Q: What does DFT-r2SCAN give for Pd4Ca3Ge4 in No. 217?
A: The formation energy from the elements is -0.70 eV per atom.

Task: estimate the DFT-r2SCAN result for LaCoCuGe2 in I-4m2 (remark: metallic, and in good metals electrons carry most of the heat).
Answer: Pugh's ductility index (B/G) 1.55, speed of sound (longitudinal) 5.03 km s⁻¹, transverse wave speed cT 2.97 km s⁻¹, average sound speed v_avg 3.29 km s⁻¹, T_Debye 374 K and minimum lattice thermal conductivity 0.89 W m-1 K-1

Task: estimate the DFT-r2SCAN result for SrBi2PtO6 in R3.
Answer: volume per atom 15.1 Å3/atom

Task: estimate the DFT-r2SCAN result for AlNi12Ti3 in No. 123.
Answer: Ti 3d partial density of states at the Fermi level per eV per Ti atom 0.13, Ni 3d partial density of states at the Fermi level per eV per Ni atom 0.40 and Al 3p partial density of states at the Fermi level per eV per Al atom 0.094

Task: estimate the DFT-r2SCAN result for CuIrCo2Zr8 in No. 21.
Answer: calculated E_gap 0.00 eV

Q: What does DFT-r2SCAN give for In3CuSr2 in No. 69?
A: The absorption cross section per unit volume of a small sphere in water from 400 to 700 nm is 29 μm²/μm³ and the absorption cross section per unit volume of a small sphere in water from 700 to 1350 nm is 6.0 μm²/μm³.

Q: What does DFT-r2SCAN give for Co5Fe3 in No. 229?
A: The elastic tensor component C11 is 298 GPa, the elastic tensor component C12 is 154 GPa and the elastic tensor component C44 is 152 GPa.

Task: estimate the r²SCAN+rVV10 result for RbPaS3 in Pm-3m.
Answer: conduction-band effective mass 3.90 m_e

Q: What does r²SCAN+rVV10 give for Cs3IrBr7 in P4/mbm?
A: The magnetization M is 0.00 μB/atom.

Q: What does r²SCAN+rVV10 shifted to the HSE06 gap give for C10H12BN3O2 in No. 7?
A: The nc(589 nm) is 1.68, the n (E ∥ b, λ = 589 nm) is 1.83 and the refractive index along a* (λ = 589 nm) is 2.06.

Q: What does r²SCAN+rVV10 give for InSn5Se6 in C2/m?
A: The interband part of Im ε(ω) at a photon energy of 3 eV is 18 and the interband part of Im ε(ω) at a photon energy of 5 eV is 4.7.

Q: What does r²SCAN+U give for NbFeO3F in No. 11?
A: The F 2p orbital occupancy per atom is 5.7 and the barycentre of the filled part of the F 2p band referenced to the valence band edge Ev is -4.88 eV.

Task: estimate the DFT-r2SCAN result for ZrMn5P3 in P21/m.
Answer: principal component of the electric field gradient at the zirconium site -2.67 ×10²¹ V/m², quadrupole asymmetry parameter for zirconium 0.10, magnitude of e²qQ/h at the Zr site 11.4 MHz and highest nuclear quadrupole resonance frequency of zirconium 3.41 MHz

Q: What does DFT-r2SCAN give for Y6Ge2TeS3 in No. 12?
A: The avg. Bader vol. (Y) is 16.0 Å³, the avg. Bader vol. (Ge) is 34.0 Å³, the avg. Bader vol. (Te) is 37.4 Å³ and the avg. Bader vol. (S) is 29.4 Å³.

Task: estimate the DFT-r2SCAN result for Ba3TeO4Cl2 in No. 38.
Answer: energy above hull (E_hull) 35 meV/atom, cohesive energy per atom 4.76 eV per atom, crystal density 4.84 g/cm3 and formation enthalpy with spin-orbit coupling -2.524 eV per atom

Task: estimate the DFT-r2SCAN result for PtSr4 in No. 221.
Answer: Re εr at 633 nm wavelength -8.6 and ε2 at 633 nm 6.9

Task: estimate the DFT-r2SCAN result for PtCoSr2N in No. 123.
Answer: magnetization M 0.00 μB/atom

Q: What does DFT-r2SCAN give for Ga5Al6 in C2/m?
A: The formation energy from the elements is 0.14 eV per atom.

Q: What does DFT-r2SCAN give for FeGdB4 in No. 55?
A: The Drude plasma energy ħΩ_p is 2.03 eV, the root-mean-square Fermi velocity is 2.81 ×10⁵ m/s, the figure of merit ρ0λ is 35.4 ×10⁻¹⁶ Ω m², the lowest plasma frequency ωp is 1.56 eV, the highest plasma frequency ωp in any direction is 2.67 eV and the ρ0λ along the best axis is 20.1 ×10⁻¹⁶ Ω m².

Q: What does r²SCAN+rVV10 give for RbCmSe4 in No. 125?
A: The energy above hull (E_hull) is 0.0 meV/atom, the cohesive energy per atom is 3.95 eV per atom, the crystal density is 6.32 g/cm3, the total magnetic moment is 0.00 μB per formula unit and the formation enthalpy with spin-orbit coupling is -1.303 eV per atom.

Task: estimate the DFT-r2SCAN result for Bi2LaO4Se in No. 123 (remark: metallic, and in good metals electrons carry most of the heat).
Answer: Pugh's ductility index (B/G) 2.16, speed of sound (longitudinal) 3.47 km s⁻¹, transverse wave speed cT 1.86 km s⁻¹, average sound speed v_avg 2.07 km s⁻¹, T_Debye 234 K and minimum lattice thermal conductivity 0.57 W m-1 K-1

Q: What does DFT-HSE06 give for Fe2MgO4 in No. 63?
A: The calculated E_gap is 2.66 eV.

Q: What does DFT-r2SCAN give for NaK3Si4 in No. 14?
A: The electron effective mass along b is 0.54 m_e, the me* (2° from a*) is 0.78 m_e and the electron effective mass along a direction 2° from [001] is 2.0 m_e.

Q: What does r²SCAN+U+rVV10 give for Fe2PdBr6Cl2 in P-3?
A: The avg. Bader vol. (Fe) is 12.3 Å³, the avg. Bader vol. (Pd) is 16.4 Å³, the avg. Bader vol. (Br) is 33.4 Å³ and the avg. Bader vol. (Cl) is 33.9 Å³.